| compound | space group | system | method | remark | result |
|---|---|---|---|---|---|
| BaAg₂Bi₂ | Cmme | - | PBEsol | doubtful: the k-mesh, or the interpolation on it, may be too coarse | cell length a 6.858 Å; unit cell dimension b 6.885 Å |
| W2B3 | Imm2 | neutral W vacancy (10-fold site), 25-atom cell, B-rich | TM | doubtful: it includes the strain energy of another functional's geometry | defect formation enthalpy ΔH_f 1.9 eV |
| PdCo₃SiGe₃ | Cm | (010) surface, 5.4 Å slab | HSE06 | - | computed VBM–CBM gap 0.0 eV |
| Ru₂Si | C2/m | - | PBEsol | - | cell volume per atom 13 Å^3/atom |
| Ta₅Nb₃C₈ | P4/mmm | Pb_{Ta} (site 2 of 2), 1 of 10 replaced | SOGGA | - | ΔE_sub 7.8 eV |
| Mg2Cd2S3Te | R3m | (11-20) surface, 10.5 Å film | HSE12 | - | ionization potential (IP) 6.2 eV |
| YAuAgIn | F-43m | (110) surface, 9.7 Å slab | r2SCAN | - | mean nearest-neighbour (NN) spacing 2.884 Å; slab thickness d between the centres of the outermost atoms 8.605 Å; shortest interatomic distance d_min 2.843 Å |
| HfZr3Se4Te4 | Cm | Sb substituting for Te (site 4 of 4), 6.25% Sb | r2SCAN+SOC | - | N(E) within ~0.4 eV of E_F 0.202 states/eV per atom |